First-principles data

Crystal & Symmetry & Case & Functional & Remark & Substitutional energy [eV] \\
\hline
Pt3S2Se2Te2 & P3m1 & As substituting for Se (site 1 of 2), 1 in 8 & optB88-vdW & doubtful: it includes the strain energy of another functional's geometry & 0.36 \\
AuTlS2 & P4/mbm & Sn substituting for Tl, 1 in 8 & optB88-vdW & doubtful: it includes the strain energy of another functional's geometry & 0.65 \\
Y2HfPt3Si4 & P-4m2, #115 & gold dopant on a platinum site (AuPt) (8-fold site), 1 in 9 & r2SCAN & - & 1.19 \\
AgCdAlTe3 & Cm, #8 & cobalt dopant on an aluminum site (CoAl), 1 in 6 & r²SCAN+rVV10 & - & 1.71 \\
Sr2CaInN & P4/mmm, #123 & lead dopant on a strontium site (PbSr), 1 in 16 & r²SCAN+SOC & doubtful: it includes the strain energy of another functional's geometry & 1.09 \\
MgZr2As2 & P4/mbm, #127 & titanium dopant on a zirconium site (TiZr), 1 in 12 & SevenNet-l3i5 (machine-learned potential) & - & 0.38 \\
Sr2PdSn3 & Fmmm & Li substituting for Pd, 1 in 4 & r2SCAN & - & 0.40 \\
SrSi7P10 & P1, #1 & selenium dopant on a phosphorus site (SeP) (site 3 of 10), 1 in 20 & r²SCAN+D3(BJ)-ATM & doubtful: it includes the strain energy of another functional's geometry & 0.74 \\
calcium orthovanadate & C2/m, #12 & zirconium dopant on a vanadium site (Zr_V), 1 in 8 & r²SCAN+D3(BJ)-ATM & doubtful: it includes the strain energy of another functional's geometry & 1.92 \\
C15 Laves phase TaV2 & - & zinc dopant on a vanadium site (Zn_V), 1 in 16 & PBEsol & - & -0.01 \\
Nb3S4 & P6_3/m, #176 & titanium dopant on a niobium site (TiNb), 1 in 12 & MS1 & doubtful: it includes the strain energy of another functional's geometry & -0.73 \\
Mo2Ga2C & P63/mmc & Ir substituting for Mo, 1 in 16 & r2SCAN & doubtful & 1.03 \\
EuFe4P12 & Im-3, #204 & manganese dopant on an iron site (MnFe), 1 in 8 & MACE-MPA-0 (machine-learned potential) & - & 0.36 \\
Ti4TaAl2C3 & R3m, #160 & chlorine dopant on a carbon site (ClC) (site 3 of 3), 1 in 12 & PET-MAD-S 1.6 (machine-learned potential) & - & 1.53 \\
Ba4PdZn3 & Pmm2, #25 & mercury dopant on a zinc site (HgZn) (site 3 of 3), 1 in 12 & r2SCAN & - & -0.74 \\
MgCd2Zn3S6 & P3m1 & Se substituting for S (site 3 of 6), 1 in 24 & r2SCAN & - & 0.37 \\
Sc4BBi2 & I4/mmm, #139 & antimony dopant on a bismuth site (SbBi), 1 in 10 & r2SCAN & - & -0.51 \\
Pd9CuBi2 & P4/mmm, #123 & antimony dopant on a bismuth site (SbBi), 1 in 4 & vdW-DF3-opt2 & doubtful: it includes the strain energy of another functional's geometry & -0.48 \\
Ba3FeN3 & P63/m & O substituting for N, 1 in 12 & PBEsol & - & -2.62 \\
SnGeBi2Te5 & R3m, #160 & sulfur dopant on a tellurium site (STe) (next to 6 Bi), 1 in 20 & HSE06 & doubtful: it includes the strain energy of another functional's geometry & 0.01 \\
AuCu & Pmma, #51 & palladium dopant on a gold site (PdAu), 1 in 16 & SG4 & doubtful: it includes the strain energy of another functional's geometry & -0.26 \\
Mg3Cd3S2Te4 & P1, #1 & selenium dopant on a tellurium site (SeTe) (site 3 of 4), 1 in 12 & PET-OMAD-S (machine-learned potential) & - & -0.50 \\
Ag3VTe4 & Pmn2_1, #31 & iodine dopant on a tellurium site (I_Te) (site 3 of 3), 1 in 16 & r2SCAN & - & -0.49 \\
Ag2CdGeS4 & Pna2_1, #33 & lead dopant on a germanium site (PbGe), 1 in 4 & PBEsol & - & 1.15 \\